VMnGa (space group I4mm, tetragonal), under uniaxial strain of +0.75% in the [001] direction; DFT (LDA); volume 12.0 Å³ per atom
Zr₄CN (space group Cmmm, orthorhombic), +2% biaxial strain parallel to (010); HSEsol (remark: without LO-TO splitting); highest-frequency Γ mode without LO–TO splitting 616 cm-1
LuCoZn (space group Imma, orthorhombic); DFT (r2SCAN); Θ_D (elastic) 303.1 K
AgHS (space group Aem2, orthorhombic), +0.75% biaxial strain parallel to (100); DFT (LDA) (remark: doubtful: it relaxed to a cell whose proportions differ from the given one's by over 8%); calculated direct gap E_g,dir 2.080 eV
cubic Ca2Sn (space group Fm-3m), +2% uniaxial strain along [001]; PET-OMat-S+D3(BJ) (machine-learned potential); volume 35.1 Å³ per atom
Ta₄NbWC₃ (space group P3m1, trigonal); hybrid DFT (HSE06); ΔE_f -0.65 eV per atom
TlSeO3F (space group P21/m); DFT (r2SCAN); mean electronic dielectric constant ε_∞ 3.756; isotropically averaged refractive index n(λ → ∞) 1.938
Ba₂LaPdO₆ (space group Fm3̄m, cubic); vdW-DF3-opt1; electronic density of states near the Fermi level (within about 0.2 eV) 0.838 states/eV per atom
Li₂Tl₂STe₃ (space group C2, monoclinic); DFT (r2SCAN); electron effective mass m* 0.20 m₀
RuBiSe (space group P2₁/c, monoclinic); hybrid DFT (HSE06); calculated direct gap E_g,dir 1.037 eV
SrCd₅ (space group P6/mmm, hexagonal); hybrid DFT (HSE06); ΔE_f -0.19 eV per atom
Y2Rh (space group R-3m), on the lattice of La2Rh; SevenNet-0 (machine-learned potential) (remark: without LO-TO splitting); highest-frequency Γ mode without LO–TO splitting 147 cm-1